Computed values

We ran r2SCAN on Na₄SeSO₈ [F222] (-2.4% uniaxial deformation along [100]) and found that its lattice constant a is 5.840 Å, its unit-cell parameter b is 10.00 Å, its unit-cell parameter c is 12.48 Å, its calculated density is 3.016 g/cm^3, its mean nearest-neighbour (NN) spacing is 1.781 Å and its distance from sodium to the closest atom in its first coordination shell is 2.292 Å.